Calculated properties

- BiScInSbTe6, sheet: hybrid DFT (HSE06) (remark: doubtful: it includes the strain energy of another functional's geometry) mixing energy relative to isostructural BiIn2SbTe6 and BiSc2SbTe6 sheets 4.884 meV/atom